1. GaF3(01-12) at its sixfold site, reaction Ga* + 3 F* + 3 HBr(g) → Ga vacancy + GaBr3(g) + 3 HF(g) at a top Ga atom (originally bonded to 6 F), 2.01 nm² cell: r2SCAN+rVV10 (remark: this method missed its lab check on which materials etch) overall reaction energy, normalized per atom removed 3.10 eV